Simulation summary

Q: What does band alignment in G0W0 (on r²SCAN's bands) give for the (010) surface of SrNdGaO4 [Cmcm] (against: CdTe) (remark: about 1.7 eV less on a face of like energy; the crystal distorts in a learned potential; 4f levels left out)?
A: The barrier for electrons from CdTe by G0W0 at the most stable face is 3.95 eV.